Calculated properties

Calculations on Mo2Ir3Zn in P4/mmm with DFT-r2SCAN yield a resistivity times mean free path along worst axis of 13.2 ×10⁻¹⁶ Ω m².
With DFT-r2SCAN, we obtain for Ta₄HfB₆ in #65 a resistivity times mean free path along worst axis of 23.0 ×10⁻¹⁶ Ω m².
Calculations on ZnIrSr₄ in #15 with DFT-r2SCAN yield a resistivity times mean free path along worst axis of 52.6 ×10⁻¹⁶ Ω m².
Calculations on Co₄MnTi₃ in #166 with DFT-r2SCAN yield a resistivity times mean free path along worst axis of 20.1 ×10⁻¹⁶ Ω m² and a spin polarisation of current of 54 %.